Compound	Space group	System	Functional	Result
Rh₂La₃Ca	C2/m, #12	-	r²SCAN	states at the Fermi level 0.78 per eV per atom
Ba2Cu2PtO6	R-3m	-	r²SCAN	energy of formation -1.51 eV per atom
Mn₁₅O₂₀Br₆	Fm3̄m, #225	-	HSE06	computed least direct gap 1.45 eV
AmIrIn	P-62m	193Ir Mössbauer spectrum	r²SCAN	mean isomer shift against Ir metal 1.27 mm/s
CuY₂B₄O₁₀	P2₁/c, #14	-	r2SCAN shifted to the HSE06 gap	refractive index at 589 nm (along b) 1.78; refractive index at 589 nm (at 14° from a) 1.83; refractive index at 589 nm (at 13° from c) 1.84
C10H12Br4O	P21	-	r2SCAN+rVV10	hole mass (along b) 3.5 m_e; hole mass (at 2° from the normal to the ab plane) 12 m_e; hole mass (at 2° from a) 15 m_e
In₅NiCa	P4/mmm, #123	-	r²SCAN	field gradient Vzz (Ca) 0.52 ×10²¹ V/m²; field gradient's asymmetry (Ca) 0.00; quadrupole coupling size (Ca) 0.509 MHz; highest NQR line (Ca) 0.109 MHz; field gradient Vzz (Ni) -0.83 ×10²¹ V/m²; field gradient's asymmetry (Ni) 0.00
Ga₇AgLa₂	P4̄m2, #115	-	r²SCAN	resistivity times mean free path along worst axis 92.4 ×10⁻¹⁶ Ω m²